{"compound": "As₂Se₄SnTe", "space_group": "P1", "method": "PET-OMAD-S+D3(BJ) (machine-learned potential)", "Voigt–Reuss–Hill shear modulus [GPa]": 12.46, "Young's modulus (Voigt–Reuss–Hill average) [GPa]": 31.44, "Poisson's ratio νH in the Hill approximation": 0.262, "longitudinal acoustic velocity (polycrystalline average) [km/s]": 2.624, "transverse sound velocity vt of the polycrystalline aggregate [km/s]": 1.490, "Debye temperature (elastic) [K]": 165.8}
{"compound": "IrNb₅", "space_group": "C2/m", "method": "PET-MAD-S 1.6 (machine-learned potential)", "Voigt–Reuss–Hill shear modulus [GPa]": 47.18, "Young's modulus (Voigt–Reuss–Hill average) [GPa]": 127.8, "Poisson's ratio νH in the Hill approximation": 0.355, "longitudinal acoustic velocity (polycrystalline average) [km/s]": 4.477, "transverse sound velocity vt of the polycrystalline aggregate [km/s]": 2.124, "Debye temperature (elastic) [K]": 274.7}
{"compound": "TlY₂Zn₂", "space_group": "P4/mbm", "method": "PET-OMAD-S (machine-learned potential)", "Voigt–Reuss–Hill shear modulus [GPa]": 35.87, "Young's modulus (Voigt–Reuss–Hill average) [GPa]": 90.52, "elastic constant C11 [GPa]": 108.9, "elastic constant C12 [GPa]": 37.40, "elastic constant C13 [GPa]": 47.64, "elastic constant C33 [GPa]": 87.65}
{"compound": "As₂CdCs₄", "space_group": "R3̄m", "method": "PET-OMAD-S+D3(BJ) (machine-learned potential)", "Voigt–Reuss–Hill shear modulus [GPa]": 5.79, "Young's modulus (Voigt–Reuss–Hill average) [GPa]": 15.33, "elastic constant C11 [GPa]": 25.13, "elastic constant C12 [GPa]": 11.56, "elastic constant C13 [GPa]": 7.77, "elastic constant C33 [GPa]": 26.58}
{"compound": "BaPbIn4O8", "space_group": "Pm", "method": "SevenNet-l3i5 (machine-learned potential)", "Voigt–Reuss–Hill shear modulus [GPa]": 13.90, "Young's modulus (Voigt–Reuss–Hill average) [GPa]": 37.50, "Poisson's ratio νH in the Hill approximation": 0.349, "longitudinal acoustic velocity (polycrystalline average) [km/s]": 3.293, "transverse sound velocity vt of the polycrystalline aggregate [km/s]": 1.586, "Debye temperature (elastic) [K]": 195.6}
{"compound": "CoCu₄Sn₇", "space_group": "Cmm2", "method": "MACE-MPA-0 (machine-learned potential)", "Voigt–Reuss–Hill shear modulus [GPa]": 12.50, "Young's modulus (Voigt–Reuss–Hill average) [GPa]": 35.11, "Poisson's ratio νH in the Hill approximation": 0.404, "longitudinal acoustic velocity (polycrystalline average) [km/s]": 3.151, "transverse sound velocity vt of the polycrystalline aggregate [km/s]": 1.263, "Debye temperature (elastic) [K]": 156.4}
{"compound": "Pt₂S₈SnTi", "space_group": "P2/m", "method": "r2SCAN+rVV10", "Voigt–Reuss–Hill shear modulus [GPa]": 27.50, "Young's modulus (Voigt–Reuss–Hill average) [GPa]": 68.13, "Poisson's ratio νH in the Hill approximation": 0.239}
{"compound": "Rb2CuRhF6", "space_group": "Fm-3m", "method": "DFT (PBEsol)", "Voigt–Reuss–Hill shear modulus [GPa]": 23.95, "Young's modulus (Voigt–Reuss–Hill average) [GPa]": 65.00, "elastic constant C11 [GPa]": 103.6, "elastic constant C12 [GPa]": 61.88, "elastic constant C44 [GPa]": 26.26}
{"compound": "ordered Bi₂S₀.₅Se₁.₅Te", "space_group": "R3m", "method": "PET-OMAD-S+D3(BJ) (machine-learned potential)", "Voigt–Reuss–Hill shear modulus [GPa]": 21.97, "Young's modulus (Voigt–Reuss–Hill average) [GPa]": 56.88, "elastic constant C11 [GPa]": 78.80, "elastic constant C12 [GPa]": 27.75, "elastic constant C13 [GPa]": 36.04, "elastic constant C33 [GPa]": 59.58}
{"compound": "chromium(II) sulfide", "space_group": "P6₃/mmc", "method": "SevenNet-0 (machine-learned potential)", "remark": "not the ground state", "Voigt–Reuss–Hill shear modulus [GPa]": 39.79, "Young's modulus (Voigt–Reuss–Hill average) [GPa]": 100.3, "elastic constant C11 [GPa]": 118.6, "elastic constant C12 [GPa]": 64.20, "elastic constant C13 [GPa]": 27.12, "elastic constant C33 [GPa]": 152.3}
{"compound": "CHf₄OSi₂", "space_group": "P3̄m1", "method": "SevenNet-0 (machine-learned potential)", "remark": "doubtful: it relaxed to a cell whose proportions differ from the given one's by over 8%", "Voigt–Reuss–Hill shear modulus [GPa]": 64.81, "Young's modulus (Voigt–Reuss–Hill average) [GPa]": 170.5, "elastic constant C11 [GPa]": 237.1, "elastic constant C12 [GPa]": 126.5, "elastic constant C13 [GPa]": 124.1, "elastic constant C33 [GPa]": 179.2}
{"compound": "Co₂FePt₅", "space_group": "Cm", "method": "EAM (force field)", "Voigt–Reuss–Hill shear modulus [GPa]": 71.29, "Young's modulus (Voigt–Reuss–Hill average) [GPa]": 195.6, "Γ-point frequency of the computational cell's topmost phonon branch [1/cm]": 228.5, "energy relative to the ordered Cmmm structure [meV per atom]": -3.606, "Poisson's ratio νH in the Hill approximation": 0.372, "longitudinal acoustic velocity (polycrystalline average) [km/s]": 4.425}
{"compound": "Al₅Ru₂Ti", "space_group": "Pmmm", "method": "MACE-MPA-0 (machine-learned potential)", "Voigt–Reuss–Hill shear modulus [GPa]": 48.00, "Young's modulus (Voigt–Reuss–Hill average) [GPa]": 130.7, "Poisson's ratio νH in the Hill approximation": 0.361, "longitudinal acoustic velocity (polycrystalline average) [km/s]": 6.338, "transverse sound velocity vt of the polycrystalline aggregate [km/s]": 2.957, "Debye temperature (elastic) [K]": 406.0}
{"compound": "Al₄Co₂Pt", "space_group": "R3̄m", "system": "R3̄m-type order, 50% pairs of dissimilar atoms", "method": "PET-OMat-S (machine-learned potential)", "Voigt–Reuss–Hill shear modulus [GPa]": 79.75, "Young's modulus (Voigt–Reuss–Hill average) [GPa]": 203.3, "Γ-point frequency of the computational cell's topmost phonon branch [1/cm]": 358.2, "relative energy vs. the R3̄m ordering with 100% heteroatomic pairs [meV per atom]": -57.18, "Poisson's ratio νH in the Hill approximation": 0.275, "longitudinal acoustic velocity (polycrystalline average) [km/s]": 5.991}
{"compound": "CaHPZn", "space_group": "R3̄m", "method": "MACE-MPA-0+D3(BJ) (machine-learned potential)", "Voigt–Reuss–Hill shear modulus [GPa]": 49.75, "Young's modulus (Voigt–Reuss–Hill average) [GPa]": 119.3, "elastic constant C11 [GPa]": 135.7, "elastic constant C12 [GPa]": 42.99, "elastic constant C13 [GPa]": 28.57, "elastic constant C33 [GPa]": 125.7}
{"compound": "SeTe₂Zn₃", "space_group": "Cc", "method": "Stillinger-Weber (force field)", "Voigt–Reuss–Hill shear modulus [GPa]": 28.36, "Young's modulus (Voigt–Reuss–Hill average) [GPa]": 74.87, "Poisson's ratio νH in the Hill approximation": 0.320, "longitudinal acoustic velocity (polycrystalline average) [km/s]": 4.393, "transverse sound velocity vt of the polycrystalline aggregate [km/s]": 2.260, "Debye temperature (elastic) [K]": 252.9}
{"compound": "KInAs", "space_group": "C2/m", "system": "on the lattice of RbInAs", "method": "MACE-MPA-0 (machine-learned potential)", "Voigt–Reuss–Hill shear modulus [GPa]": 6.24, "Young's modulus (Voigt–Reuss–Hill average) [GPa]": 16.78, "Poisson's ratio νH in the Hill approximation": 0.344, "longitudinal acoustic velocity (polycrystalline average) [km/s]": 2.662, "transverse sound velocity vt of the polycrystalline aggregate [km/s]": 1.297, "Debye temperature (elastic) [K]": 133.7}
{"compound": "AlCd₃Pd₄", "space_group": "I4/mmm", "method": "MACE-MPA-0 (machine-learned potential)", "Voigt–Reuss–Hill shear modulus [GPa]": 33.12, "Young's modulus (Voigt–Reuss–Hill average) [GPa]": 90.34, "elastic constant C11 [GPa]": 152.1, "elastic constant C12 [GPa]": 69.55, "elastic constant C13 [GPa]": 105.8, "elastic constant C33 [GPa]": 130.2}
{"compound": "Zn3HgS3Se", "space_group": "Amm2", "method": "PET-OMat-S (machine-learned potential)", "Voigt–Reuss–Hill shear modulus [GPa]": 26.68, "Young's modulus (Voigt–Reuss–Hill average) [GPa]": 69.71, "Poisson's ratio νH in the Hill approximation": 0.306, "longitudinal acoustic velocity (polycrystalline average) [km/s]": 4.266, "transverse sound velocity vt of the polycrystalline aggregate [km/s]": 2.255, "Debye temperature (elastic) [K]": 265.3}
{"compound": "K2CeF6", "space_group": "P-62m", "method": "DFT (r2SCAN)", "Voigt–Reuss–Hill shear modulus [GPa]": 22.64, "Young's modulus (Voigt–Reuss–Hill average) [GPa]": 59.17, "elastic constant C11 [GPa]": 79.85, "elastic constant C12 [GPa]": 40.23, "elastic constant C13 [GPa]": 24.20}
{"compound": "NaZnCoH6", "space_group": "P312", "method": "SevenNet-0+D3(BJ) (machine-learned potential)", "Voigt–Reuss–Hill shear modulus [GPa]": 15.48, "Young's modulus (Voigt–Reuss–Hill average) [GPa]": 41.43, "elastic constant C11 [GPa]": 78.11, "elastic constant C12 [GPa]": 52.05, "elastic constant C13 [GPa]": 17.18, "elastic constant C33 [GPa]": 66.17}
{"compound": "MgMn₃Te₄", "space_group": "P4̄3m", "method": "DFT (PBEsol)", "remark": "not the ground state", "Voigt–Reuss–Hill shear modulus [GPa]": 10.54, "Young's modulus (Voigt–Reuss–Hill average) [GPa]": 29.20, "elastic constant C11 [GPa]": 51.01, "elastic constant C12 [GPa]": 37.91, "elastic constant C44 [GPa]": 14.51, "maximum local spin moment [μB]": 4.293}
{"compound": "Hf4ZrRh", "space_group": "P4/mmm", "method": "PET-OMAD-S (machine-learned potential)", "Voigt–Reuss–Hill shear modulus [GPa]": 35.75, "Young's modulus (Voigt–Reuss–Hill average) [GPa]": 96.14, "elastic constant C11 [GPa]": 157.6, "elastic constant C12 [GPa]": 85.88, "elastic constant C13 [GPa]": 87.31, "elastic constant C33 [GPa]": 110.2}
{"compound": "Al₂NiSr", "space_group": "Cmcm", "method": "MACE-MPA-0 (machine-learned potential)", "Voigt–Reuss–Hill shear modulus [GPa]": 37.67, "Young's modulus (Voigt–Reuss–Hill average) [GPa]": 92.14, "Poisson's ratio νH in the Hill approximation": 0.223, "longitudinal acoustic velocity (polycrystalline average) [km/s]": 5.151, "transverse sound velocity vt of the polycrystalline aggregate [km/s]": 3.076, "Debye temperature (elastic) [K]": 368.1}
{"compound": "MgPb₃Sr₂", "space_group": "Cm", "method": "DFT (r2SCAN)", "Voigt–Reuss–Hill shear modulus [GPa]": 14.91, "Young's modulus (Voigt–Reuss–Hill average) [GPa]": 38.87, "Poisson's ratio νH in the Hill approximation": 0.304, "longitudinal acoustic velocity (polycrystalline average) [km/s]": 2.752, "transverse sound velocity vt of the polycrystalline aggregate [km/s]": 1.461, "Debye temperature (elastic) [K]": 152.2}
{"compound": "Mg₂PtSn", "space_group": "Cmc2₁", "method": "MACE-MPA-0 (machine-learned potential)", "Voigt–Reuss–Hill shear modulus [GPa]": 22.73, "Young's modulus (Voigt–Reuss–Hill average) [GPa]": 61.34, "Poisson's ratio νH in the Hill approximation": 0.349, "longitudinal acoustic velocity (polycrystalline average) [km/s]": 3.647, "transverse sound velocity vt of the polycrystalline aggregate [km/s]": 1.756, "Debye temperature (elastic) [K]": 215.1}
{"compound": "Al₄Mo₃W₂", "space_group": "P3̄m1", "method": "EAM (force field)", "Voigt–Reuss–Hill shear modulus [GPa]": 60.97, "Young's modulus (Voigt–Reuss–Hill average) [GPa]": 163.5, "elastic constant C11 [GPa]": 259.0, "elastic constant C12 [GPa]": 129.9, "elastic constant C13 [GPa]": 122.3, "elastic constant C33 [GPa]": 272.3}
{"compound": "Sr3Al3Si2NbO14", "space_group": "P321", "method": "DFT (PBEsol)", "Voigt–Reuss–Hill shear modulus [GPa]": 51.65, "Young's modulus (Voigt–Reuss–Hill average) [GPa]": 132.6, "elastic constant C11 [GPa]": 152.6, "elastic constant C12 [GPa]": 64.02, "elastic constant C13 [GPa]": 73.58}
{"compound": "GeSi₁₀Sn", "space_group": "P3m1", "method": "SevenNet-0 (machine-learned potential)", "Voigt–Reuss–Hill shear modulus [GPa]": 36.50, "Young's modulus (Voigt–Reuss–Hill average) [GPa]": 94.44, "elastic constant C11 [GPa]": 131.6, "elastic constant C12 [GPa]": 53.38, "elastic constant C13 [GPa]": 48.69, "elastic constant C33 [GPa]": 122.5}
{"compound": "BiRbSTe", "space_group": "R3m", "method": "DFT (PBEsol)", "Voigt–Reuss–Hill shear modulus [GPa]": 18.06, "Young's modulus (Voigt–Reuss–Hill average) [GPa]": 45.85, "elastic constant C11 [GPa]": 60.41, "elastic constant C12 [GPa]": 18.48, "elastic constant C13 [GPa]": 21.78}
{"compound": "Fe4Co4PtNi", "space_group": "Amm2", "method": "SevenNet-l3i5 (machine-learned potential)", "Voigt–Reuss–Hill shear modulus [GPa]": 72.41, "Young's modulus (Voigt–Reuss–Hill average) [GPa]": 196.3, "Poisson's ratio νH in the Hill approximation": 0.355, "longitudinal acoustic velocity (polycrystalline average) [km/s]": 5.596, "transverse sound velocity vt of the polycrystalline aggregate [km/s]": 2.651, "Debye temperature (elastic) [K]": 393.5}
{"compound": "Br₆GaRb", "space_group": "P1", "method": "DFT (r2SCAN)", "Voigt–Reuss–Hill shear modulus [GPa]": 2.57, "Young's modulus (Voigt–Reuss–Hill average) [GPa]": 6.81, "Poisson's ratio νH in the Hill approximation": 0.324, "longitudinal acoustic velocity (polycrystalline average) [km/s]": 1.713, "transverse sound velocity vt of the polycrystalline aggregate [km/s]": 0.874}